Calculated properties

RPBE on r2SCAN+rVV10 geometries gives a polar Pca2_1 Hf0.5Zr0.5O2(001) slab between two RuAl(110) electrodes held at the same potential (N = 8 cation planes, ordered alloy, CsCl-type RuAl electrodes strained to the film, abrupt, single domain, P zero in cubic fluorite, 1/2 extra F per outermost cation at the top interface, P pointing away from the bottom interface) (remark: not checked against measurements; includes any change in the interface's reconstruction) an energy change from the stoichiometric interface (relative to F2 at 0 K, uncorrected) of -3.63 eV per F added.